Calculated properties

Task: estimate the r2SCAN meta-GGA result for orthorhombic Zn$_{5}$Au$_{6}$Ca$_{3}$ [Pmmn, No. 59].
Answer: Au–Zn nearest-neighbor distance 2.56 Å, nearest-neighbour spacing d(Zn–Zn) 2.63 Å and Ca–Au nearest-neighbor distance 3.08 Å

Task: estimate the r2SCAN meta-GGA result for orthorhombic PtIrB [Fdd2, No. 43].
Answer: Ir–B nearest-neighbor distance 2.14 Å and Pt–B nearest-neighbor distance 2.28 Å

Q: What does r²SCAN+rVV10 give for monoclinic C$_{2}$H$_{11}$N$_{9}$O$_{8}$ [Cc, No. 9]?
A: The H–N nearest-neighbor distance is 1.01 Å, the O–N nearest-neighbor distance is 1.22 Å and the C–N nearest-neighbor distance is 1.31 Å.

Task: estimate the r²SCAN+U result for monoclinic FeZnNa$_{4}$O$_{6}$ [C2, No. 5].
Answer: Fe–O nearest-neighbor distance 1.84 Å, Zn–O nearest-neighbor distance 2.03 Å and Na–O nearest-neighbor distance 2.22 Å

Q: What does r²SCAN+rVV10 give for TlSrGeCl5 [No. 15]?
A: The Ge–Cl nearest-neighbor distance is 2.36 Å, the Sr–Cl nearest-neighbor distance is 2.81 Å and the Tl–Cl nearest-neighbor distance is 3.00 Å.

Task: estimate the r2SCAN meta-GGA result for monoclinic CaSr$_{2}$Ba$_{8}$ [C2/m, No. 12].
Answer: Ba–Ca nearest-neighbor distance 4.23 Å, nearest-neighbour spacing d(Ba–Ba) 4.27 Å and nearest-neighbour spacing d(Sr–Sr) 4.29 Å

Q: What does r2SCAN meta-GGA give for ErNiGa4 [No. 63]?
A: The Ni–Ga nearest-neighbor distance is 2.32 Å, the nearest-neighbour spacing d(Ga–Ga) is 2.59 Å and the Er–Ga nearest-neighbor distance is 2.86 Å.

Q: What does r2SCAN meta-GGA give for tetragonal Pt$_{4}$La$_{2}$Ge$_{3}$As [P$\bar{4}$m2, No. 115]?
A: The Pt–Ge nearest-neighbor distance is 2.49 Å, the Pt–As nearest-neighbor distance is 2.53 Å and the La–Ge nearest-neighbor distance is 3.31 Å.

Task: estimate the r2SCAN meta-GGA result for orthorhombic Al$_{5}$CuPtLa [Imm2, No. 44].
Answer: Cu–Al nearest-neighbor distance 2.34 Å, Pt–Al nearest-neighbor distance 2.41 Å and La–Cu nearest-neighbor distance 3.19 Å

Q: What does r²SCAN+rVV10 give for monoclinic V$_{2}$PdSe$_{6}$ [C2/m, No. 12]?
A: The Pd–Se nearest-neighbor distance is 2.44 Å and the V–Se nearest-neighbor distance is 2.49 Å.

Task: estimate the r2SCAN meta-GGA result for Sr3Zn3In [C2/m].
Answer: nearest-neighbour spacing d(Zn–Zn) 2.55 Å, Zn–In nearest-neighbor distance 2.80 Å and Sr–Zn nearest-neighbor distance 3.28 Å

Task: estimate the r²SCAN+rVV10 result for orthorhombic Mg(N$_{3}$)$_{2}$·6H$_{2}$O [Fmmm, No. 69].
Answer: O–H nearest-neighbor distance 0.97 Å, nearest-neighbour spacing d(N–N) 1.17 Å and Mg–O nearest-neighbor distance 2.02 Å

Task: estimate the r2SCAN meta-GGA result for Sr2LaIr9 [R-3m].
Answer: nearest-neighbour spacing d(Ir–Ir) 2.58 Å, La–Ir nearest-neighbor distance 3.12 Å and Sr–Ir nearest-neighbor distance 3.17 Å

Q: What does r2SCAN meta-GGA give for tetragonal Pd$_{5}$ScTe [P4/mmm, No. 123]?
A: The Pd–Te nearest-neighbor distance is 2.70 Å, the nearest-neighbour spacing d(Pd–Pd) is 2.80 Å and the Sc–Pd nearest-neighbor distance is 2.80 Å.

Task: estimate the r²SCAN+rVV10 result for orthorhombic CuRb$_{2}$I$_{2}$Cl$_{2}$ [Cmce, No. 64].
Answer: Cu–Cl nearest-neighbor distance 2.25 Å, Cu–I nearest-neighbor distance 2.75 Å and Rb–Cl nearest-neighbor distance 3.37 Å

Q: What does r2SCAN meta-GGA give for hexagonal V$_{3}$SnS$_{6}$ [P6$_{3}$22, No. 182]?
A: The V–S nearest-neighbor distance is 2.36 Å and the Sn–S nearest-neighbor distance is 2.83 Å.